First-principles data

compound & case & theory & remark & alloy formation energy referenced to the corresponding Ga₃Te₂Se and Ga₃Te₂S sheets [meV atom⁻¹] \\
\hline
Ga6Te4SeS & sheet & HSE06 & doubtful: it includes the strain energy of another functional's geometry & 0.449 \\